Calculated properties

amorphous mixed oxide of indium, gallium and zinc in the atomic proportions 3:1:1, In atom (bonded to 6 O; 3.90 Å from the defect) at interstitial H (charge -1; as a hydroxyl; nearest metals Ga at 2.4 Å, Zn at 2.5 Å, In at 2.6 Å, In at 2.8 Å and In at 2.9 Å) / HSE06 on r2SCAN geometries (remark: such values missed their lab check, which had only other elements; a learned potential made the glass; it may ionize in a larger cell; metals trap two of the electrons, and in HSE06 such forms are almost never as stable as charge +1; includes a lasting rearrangement of the glass) / ¹¹⁵In quadrupolar coupling constant C_Q: 141 MHz
RuSi in Pm3̄m, Ti diffusion via vacancies, on Ru's site, paired with a vacancy of Ru / DFT-r2SCAN (remark: not checked against measurements; an upper bound; sensitive to the numerical settings; activation energies built on it missed their lab check) / E_m (3D): 3.74 eV / energy of the highest solute–vacancy exchange transition state above the lowest-energy solute–vacancy pair: 1.74 eV
gaseous CH3CCl3, name: 1,1,1-trichloroethane / binary-encounter-Bethe (BEB) theory on G0W0 levels//ωB97X-D3(BJ) (remark: not checked against measurements) / total EI cross section (12 eV): 0.135 Å² / total EI cross section (15 eV): 1.80 Å² / total EI cross section (20 eV): 5.27 Å² / total EI cross section (30 eV): 10.2 Å² / total EI cross section (50 eV): 14.3 Å² / total EI cross section (70 eV): 15.0 Å²
SiO₂ (nitrided) on SiC (4H polytype, polar planes), C atom (bonded to 4 Si at 1.81 to 1.87 Å; 2.8 Å from the defect's centre; 1.5 Å into the 4H-SiC from the interface at the Si face (0001) of 4H-SiC) at interstitial H (charge -1; 0.7 Å into the amorphous SiO2 from the interface at the Si face (0001) of 4H-SiC) in a stack / HSE06 ΔSCF (remark: atoms' shifts narrowly missed their lab check; one small model of the interface) / C 1s CLS vs. the mean BE inside defect-free 4H-SiC: -1.00 eV
ZnSe, interstitial Pt atom (Ptᵢ) / DFT-r2SCAN (remark: the spin is unsure; a lower state may be missing) / unpaired electron number in the q = +2 state: 0.0 / unpaired electron number in the q = +1 state: 1 / unpaired electron number in the q = 0 state: 0.0 / Pt local moment for q = +1 (PAW sphere): 0.35 μ_B
OH/H-terminated Ge(100)-(2×1) (one of each per dimer, all OH on one side of the row), etch step (*Ge)2(*GeH)Ge(OH) + HCl(g) → (*Ge)2GeCl(OH) + *GeH2 (HCl breaking the Ge-Ge dimer bond), at the Ge that starts bonded to O at 1.80, Ge at 2.44, Ge at 2.45 and Ge at 2.51 Å, whose 2.51 Å bond breaks, 1.28 nm² cell / r2SCAN+rVV10 (remark: not checked against measurements; a proton is already shared or passed in the adsorbed state) / E_ads = E(surface + reactant) − E(surface) − E(reactant): -0.79 eV
interstitial oxygen near the interface between amorphous HfO₂ and monolayer MoS₂, 0.1 Å into the monolayer MoS2 from interface 1, bonded to 1 S at charge 0, bonded to 1 H + 1 Hf at charge -2, Fermi level at the VBM of monolayer MoS2, against O2 molecules / r2SCAN+rVV10 (remark: one site in one model; the defect moves or rebonds away from this site; not checked against measurements) / ΔE_f, charge state -2: 1.36 eV
amorphous mixed oxide of indium, gallium and zinc in the atomic proportions 2:3:1, In atom (neighbours O at 2.05, 2.07, 2.09 and 2.11 Å; nearest metal Zn at 2.83 Å; 2.69 Å from the defect) at interstitial H (charge +1; as a hydroxyl; nearest metals Ga at 2.3 Å, In at 2.6 Å, In at 2.7 Å, In at 2.9 Å and In at 2.9 Å) / DFT-r2SCAN (remark: such values missed their lab check, which had only other elements; a learned potential made the glass) / ¹¹⁵In quadrupolar coupling constant C_Q: -221 MHz / quadrupole asymmetry parameter η: 0.55
β-Si₃N₄(0001) slab capped with 6.0 NH₂/nm² and 6.0 NH/nm², etch step (*N)2(*NH)Si(OCH3) + HF(g) → (*N)2SiF(OCH3)···*NH2 (HF adding across the Si-N back bond (to *NH)), 1.50 nm² cell / HSE06-D3(BJ)//r2SCAN+rVV10 (remark: r2SCAN+rVV10 missed its lab check on barriers) / activation energy from the adsorbed state: 1.55 eV
anatase TiO₂:Gd,H (1 Gd replacing Ti, 1 interstitial H, 16-formula-unit cell), lowest arrangement found, stress-free, space group Pm, the ideal anatase cell's axes a ≤ b, single domain at 0 K and fixed strain / r2SCAN+rVV10 with PBEsol's Born charges and ε∞ (remark: this method missed its lab check; functionals disagree on whether it's polar) / average static permittivity ⟨ε_s⟩: 44.8 / static ε_r (E ∥ a): 54.4 / static permittivity ε_b: 52.1 / zero-frequency relative permittivity for E ∥ c: 27.9
Si0.5Ge0.5(100)-(2×1), with one Cl on each dimer atom, etch step (*GeCl)(*Si)2SiCl + Cl2(g) → (*Si)2SiCl2 + *GeCl2 (Cl2 breaking the Si-Ge dimer bond), at the Si that starts bonded to Cl at 2.05, Si at 2.34, Si at 2.36 and Ge at 2.47 Å, whose 2.47 Å bond breaks, 1.22 nm² cell / r2SCAN+rVV10 (remark: its k-points omit Γ, so the gap may be too wide; one random arrangement of the alloy) / slab HOMO energy vs. vacuum before the reaction step: -6.30 eV / energy of the lowest unoccupied state of the initial slab, referenced to vacuum: -4.82 eV
indium gallium oxide (amorphous, 1 In per 2 Ga), In atom (bonded to 6 O; 3.65 Å from the defect) at interstitial H (charge +1; as a hydroxyl; nearest metals Ga at 2.4 Å, Ga at 2.4 Å, Ga at 3.0 Å, Ga at 3.1 Å and In at 3.4 Å) / DFT-r2SCAN (remark: such values missed their lab check, which had only other elements; a learned potential made the glass; the sign means little, as η is near 1) / ¹¹⁵In quadrupolar coupling constant C_Q: -227 MHz / quadrupole asymmetry parameter η: 1
ZrB₂ in P6/mmm, interstitial Ga atom (Gaᵢ) / RPBE on r2SCAN geometries (remark: not checked against measurements; may not be converged with the cell's size; it pushes an atom of B off its site) / solution energy of Ga relative to bulk Ga: 7.82 eV
amorphous mixed oxide of indium, gallium and zinc in the atomic proportions 1:4:1, Ga atom (bonded to 4 O; 3.80 Å from the defect) at an O vacancy holding one H (charge +1; as H on metal; the missing O was bonded to 2 Ga and 1 Zn; nearest metals Zn at 1.6 Å, Ga at 1.7 Å, Ga at 3.1 Å, Ga at 3.1 Å and Ga at 3.3 Å) / DFT-r2SCAN (remark: not checked against measurements; a learned potential made the glass; without the cell's charged background, about 0.2 eV higher per unit of positive charge; with the core hole its sign may differ) / initial-state Ga 1s core-level binding energy shift relative to the Ga average in the defect-free film: 0.36 eV / Ga 1s BE shift (initial state only, same atom, defective minus pristine): -0.10 eV
cluster of 2 palladium atoms on a (0001)-oriented 4H-SiC substrate passivated with one H per uppermost Si atom, lowest form found, including any reaction with the surface / HSE06+D3(BJ)//r2SCAN+rVV10 (remark: the same calculation in r2SCAN+rVV10 missed its lab check; it reacts with the surface, and a lower structure may well be missing) / E_b = [n E_adatom/slab − E_cluster/slab − (n − 1) E_slab]/n: 0.42 eV / binding energy per atom relative to free atoms (positive = bound): 2.85 eV
Co(CH₂CHCH₂)(CO)₃* + H* → Co(CO)₃* + CH₃CHCH₂* over the Co/Si-terminated (100) face of CoSi at an initial H coverage of 15.4 nm⁻², 1.56 nm² cell / optB88-vdW//rev-vdW-DF2 (remark: the same calculation in rev-vdW-DF2 missed its lab check on clean surfaces' barriers; the clean surface's value is doubtful; the barrier may be too low, as DFT didn't follow the whole path; only an estimate, as no saddle converged; the clean surface's cell may differ in width; further bonds break past the saddle; it binds differently on the clean surface) / change in apparent activation energy relative to the clean surface, both measured from the gas phase: 1.46 eV
SrTiO₃-based perovskite alloy with 2 Na on the Sr sublattice and 2 Ta on the Ti sublattice per 8 formula units, one quasi-random cell, stress-free, space group Cm, pseudocubic axes a ≤ b ≤ c / DFT (LDA) (remark: the same calculation in r2SCAN+rVV10 missed its lab check; the cell is polar, so this may be a frozen ferroelectric's response; omits the quantum motion that keeps real SrTiO3 non-polar) / frequency of the soft mode polarized along a: 87 cm^-1 / soft-mode frequency along the b axis: 83 cm^-1 / frequency of the soft mode polarized along c: 83 cm^-1 / soft-mode dielectric strength normalised to the sum over all polar phonons (E ∥ a): 0.21 / fractional soft-mode contribution to ε_ion along b: 0.16 / soft-mode fraction of the ionic dielectric constant along c: 0.16
diffusion of Cl along the Rh(111)–β-Si₃N₄(0001) coincidence boundary, matched at 25:3 surface cells, rotated by 30°, Si3N4 strained by 2% and 2% / RPBE (remark: the same calculation in r2SCAN missed its lab check; an idealized interface) / activation energy for migration of the Cl–vacancy pair on Rh sites along [1̄01]: 2.98 eV / activation energy for migration of the Cl–vacancy pair on Rh sites along [12̄1]: 2.98 eV / chlorine interstitial or interstitialcy migration barrier in the [1̄01] direction: 2.59 eV / chlorine interstitial or interstitialcy migration barrier in the [12̄1] direction: 2.59 eV
SrZrO₃-based perovskite alloy with 1 Al on the Zr sublattice and 1 F on the O sublattice per 8 formula units, lowest arrangement found, stress-free, space group P1 / r2SCAN+rVV10 (remark: not checked against measurements) / normalized projection of the VBM onto O atoms: 0.95 / Zr-projected weight of the conduction band edge: 0.85 / Sr-projected weight of the conduction band edge: 0.08 / O-projected weight of the conduction band edge: 0.07
(010) surface of YF₃, reaction Y* + 3 F* + 2 Si(CH3)3(OCH3)(g) → Y vacancy + YF(OCH3)2(g) + 2 SiF(CH3)3(g) at a top Y atom (originally bonded to 8 F), 1.66 nm² cell / RPBE//r2SCAN+rVV10 (remark: r2SCAN+rVV10 missed its lab check on which materials etch) / overall energy of reaction per atom etched: 3.49 eV
dissociation of adsorbed Al(C₂H₅)₂Cl into Al(C₂H₅)₂* and Cl* on Al-terminated NiAl(100) / optB88-vdW//rev-vdW-DF2 (remark: this method puts whole depositions too far uphill) / reaction energy E_rxn, non-interacting separate adsorbates: -0.21 eV
α-Al₂O₃ in R3̄c, Al-site As (AsAl), net spin 1 μB at charge -3 and 0 μB at charge -4, in a metastable form at charge -3 / DD-r2SCAN (remark: one charge is never the lowest (negative U); an unsure charge correction; the carrier changes its orbital on the way; such barriers missed their lab check, and real ones can be far lower) / classical electron trapping barrier from configuration-coordinate potential energy curves, defect charge -3 before capture: 0.05 eV / Marcus barrier height for electron trapping at the defect with charge -3: 0.05 eV
gaseous LaH(NHMe)2, name: hydridobis(methylamido)lanthanum / binary-encounter-Bethe (BEB) theory on G0W0 levels//ωB97X-D3(BJ) (remark: not checked against measurements) / peak value of the total electron ionisation cross-section Q_ion: 19.2 Å² / incident electron energy at maximum ionization cross section: 68 eV
zinc-blende CdTe in F-43m, In on Cd's site, charge +1 / DFT-r2SCAN (remark: such values missed their lab check, which had only other elements) / initial-state Te 3d BE shift vs. the perfect crystal (avg. of 4 atoms, 2.8 Å from defect center): 0.58 eV / initial-state Cd 3d BE shift vs. the perfect crystal (avg. of 11 atoms, 4.7 Å from defect center): 0.30 eV
indium zinc oxide (amorphous, 5 In per 1 Zn), O atom (bonded to 4 In; 3.86 Å from the defect) at interstitial H (charge -1; as a hydroxyl; nearest metals Zn at 2.2 Å, In at 2.4 Å, In at 2.5 Å, In at 2.7 Å and In at 3.1 Å) / LAK on r2SCAN geometries (remark: such values missed their lab check; a learned potential made the glass; the structure isn't a minimum in HSE06; it may ionize in a larger cell; metals trap two of the electrons, and in HSE06 such forms are almost never as stable as charge +1; includes a lasting rearrangement of the glass; the sign means little, as η is near 1) / ¹⁷O quadrupolar coupling constant C_Q: 1.45 MHz
clean Cu(111) surface, S atom (bonded to 4 F, and to Cu of the surface) of intact adsorbed SF4, coverage 1.14 per nm² / r2SCAN+rVV10 / minimum S–F bond length: 1.57 Å / maximum bond distance r_max(S–F): 1.69 Å / d(S–Cu_surf): 2.29 Å / Δz above the uppermost heavy atom of the adsorbate-free surface: 2.3 Å
rhodium acetylacetonate Rh(acac)3 on rhodium (211) precovered with aluminum at 5.6 atoms/nm², 1.78 nm² cell, acac: acetylacetonate / rev-vdW-DF2 / minimum adsorbate–surface C–Rh distance: 2.15 Å / minimum adsorbate–surface O–Al distance: 1.83 Å / minimum adsorbate–surface H–Rh distance: 2.00 Å / d_max(C-C) within the adsorbate: 1.51 Å / maximum Rh-O bond length within the adsorbate: 2.09 Å / maximum C-O bond length within the adsorbate: 1.44 Å
zinc-blende GaAs in F-43m, As on Ga's site next to Be on Ga's site, charge 0, spin 1/2, about Cs symmetry, nucleus: As with 3 Ga at 2.46 to 2.47 Å and 1 As at 2.58 Å, with the most spin / r2SCAN on HSE06 geometries / ⁷⁵As nuclear quadrupole coupling constant: 109 MHz / Voronoi spin population of the atom: 0.203 electrons
indium gallium oxide (amorphous, 1 In per 5 Ga), Ga atom (neighbours O at 1.82, 1.83 and 1.86 Å; H at 1.61 Å; nearest metal Ga at 3.02 Å; 1.61 Å from the defect) at an O vacancy holding one H (charge +1; as H on metal; the missing O was bonded to 1 In and 2 Ga; nearest metals Ga at 1.7 Å, In at 2.1 Å, Ga at 2.3 Å, Ga at 3.2 Å and Ga at 3.4 Å) / r2SCAN ΔSCF (remark: not checked against measurements; a learned potential made the glass; without the cell's charged background, about 0.2 eV higher per unit of positive charge) / E_B(Ga 2p) − ⟨E_B(Ga 2p, defect-free film)⟩: 0.51 eV
clean Mo(110) surface, C atom (in C8H13Pt; bonded to H, 2 C and Pt, and to Mo of the surface) of the adsorbed product of the step Pt(MeCp)Me3 → Pt(MeCp)Me2* + Me*, coverage 0.89 per nm² / PBEsol ΔSCF on r2SCAN+rVV10 geometries (remark: not checked against measurements; the product may have lower forms) / core-level C 1s binding-energy shift (relative to C bonded to H, 2 C and Pt in gaseous Pt(MeCp)Me3, C-C 1.43 Å, C-Pt 2.33 Å, after adding the adsorbate-free surface's work function): -0.86 eV
interstitial H near the interface of pseudomorphic In0.5Ga0.5As on InP(001), 1.1 Å into the InP from interface 1, bonded to 1 P at charge +1, bonded to 2 In at charge -1 / DFT-HSE06 (remark: one site in one model; shallow levels aren't counted; its depth differs with its charge) / sole stable charge state within the In₀.₅Ga₀.₅As band gap: 1 e
AlN, Al-site Ga paired with the N self-interstitial (Ga_Al–Nᵢ), charge +1, spin 1, about Cs symmetry, nucleus: N with 1 N at 1.27 Å and 2 Al at 1.88 Å, part of the defect, 1.27 Å from the atom with the most spin / DFT-HSE06 / ¹⁴N isotropic hyperfine coupling constant: 10.0 MHz / dipolar hyperfine coupling T of ¹⁴N (A∥ = A_iso + 2T): 12.1 MHz / C_Q(¹⁴N): -1.46 MHz / η: 0.29 / Voronoi spin population of the atom: 0.782 electrons / s contribution to the site's PAW-sphere spin magnetisation: 0.017 electrons